At the AFQMC on cohesion (against r2SCAN) level, Mg2Ge2As3P (C2, no. 5) shows an auxiliary-field quantum Monte Carlo correction to the cohesive energy of 0.04 eV/atom.
At the AFQMC on cohesion (against r2SCAN) level, ordered InAs0.25P0.75 (Amm2, no. 38) shows an auxiliary-field quantum Monte Carlo correction to the cohesive energy of 0.12 eV/atom.
According to AFQMC on cohesion (against r2SCAN), Rb2KSbF6 (Fm-3m) has an auxiliary-field quantum Monte Carlo correction to the cohesive energy of 0.01 eV/atom.
According to AFQMC on cohesion (against r2SCAN), alpha-CdSO4 (Pmn21, no. 31) has an auxiliary-field quantum Monte Carlo correction to the cohesive energy of -0.05 eV/atom.
At the AFQMC on cohesion (against r2SCAN) level, delafossite CuGaO2 (R-3m, no. 166) shows an auxiliary-field quantum Monte Carlo correction to the cohesive energy of -0.01 eV/atom.
According to AFQMC on cohesion (against r2SCAN+rVV10), ZnInAsTe (R3m) has an auxiliary-field quantum Monte Carlo correction to the cohesive energy of -0.13 eV/atom.
According to AFQMC on cohesion (against r2SCAN+rVV10), chalcopyrite ZnSiP2 has an auxiliary-field quantum Monte Carlo correction to the cohesive energy of -0.11 eV/atom.
According to AFQMC on cohesion (against r2SCAN), the sodium lead fluoride NaPbF3 (R3c, no. 161) has an auxiliary-field quantum Monte Carlo correction to the cohesive energy of 0.06 eV/atom.
At the AFQMC on cohesion (against r2SCAN) level, Sc2O3 (P-3m1) shows an auxiliary-field quantum Monte Carlo correction to the cohesive energy of -0.08 eV/atom.
At the AFQMC on cohesion (against r2SCAN) level, cubic perovskite RbGeI3 shows an auxiliary-field quantum Monte Carlo correction to the cohesive energy of 0.06 eV/atom.
According to AFQMC on cohesion (against r2SCAN), KSbO2 (C2/c) has an auxiliary-field quantum Monte Carlo correction to the cohesive energy of 0.02 eV/atom.
At the AFQMC on cohesion (against r2SCAN) level, the zinc indium tin nitride ZnIn2SnN4 (I-42m, no. 121) shows an auxiliary-field quantum Monte Carlo correction to the cohesive energy of 0.10 eV/atom.
According to AFQMC on cohesion (against r2SCAN), the lithium zinc nitride Li4ZnN2 (R-3m, no. 166) has an auxiliary-field quantum Monte Carlo correction to the cohesive energy of 0.03 eV/atom.
According to AFQMC on cohesion (against r2SCAN), Ba3Al2O5F2 (I4/mmm, no. 139) has an auxiliary-field quantum Monte Carlo correction to the cohesive energy of -0.07 eV/atom.
According to AFQMC on cohesion (against r2SCAN), the calcium copper sulfide CaCu2S2 (P-3m1, no. 164) has an auxiliary-field quantum Monte Carlo correction to the cohesive energy of -0.18 eV/atom.
According to AFQMC on cohesion (against r2SCAN), Y2O2Se (P-3m1) has an auxiliary-field quantum Monte Carlo correction to the cohesive energy of 0.11 eV/atom.
At the AFQMC on cohesion (against r2SCAN+rVV10) level, SrBrCl (Pnma, no. 62) shows an auxiliary-field quantum Monte Carlo correction to the cohesive energy of -0.10 eV/atom.
According to AFQMC on cohesion (against r2SCAN), the cesium aluminum oxide CsAlO2 (Fd-3m, no. 227) has an auxiliary-field quantum Monte Carlo correction to the cohesive energy of 0.04 eV/atom.
At the AFQMC on cohesion (against r2SCAN) level, SrGe6N8 (Imm2, no. 44) shows an auxiliary-field quantum Monte Carlo correction to the cohesive energy of 0.09 eV/atom.
According to AFQMC on cohesion (against r2SCAN+rVV10), the calcium lead selenide CaPbSe2 (P4/mmm, no. 123) has an auxiliary-field quantum Monte Carlo correction to the cohesive energy of -0.13 eV/atom.
At the AFQMC on cohesion (against r2SCAN) level, Sc2OSe2 (C2/m, no. 12) shows an auxiliary-field quantum Monte Carlo correction to the cohesive energy of -0.07 eV/atom.
According to AFQMC on cohesion (against r2SCAN+rVV10), the barium silver sulfide BaAg2S2 (P-3m1, no. 164) has an auxiliary-field quantum Monte Carlo correction to the cohesive energy of -0.26 eV/atom.
At the AFQMC on cohesion (against r2SCAN) level, the rubidium arsenide Rb2As3 (Fmmm, no. 69) shows an auxiliary-field quantum Monte Carlo correction to the cohesive energy of -0.01 eV/atom.
At the AFQMC on cohesion (against r2SCAN) level, LiCdSb (P63mc) shows an auxiliary-field quantum Monte Carlo correction to the cohesive energy of 0.06 eV/atom.